{"formula": "atomic F on N-precovered Ru(0001) (5.9 N/nm²)", "case": "periodic surface cell of 1.02 square nanometres", "xc": "rev-vdW-DF2", "shortest bond from adsorbate F to surface Ru [Å]": 1.93}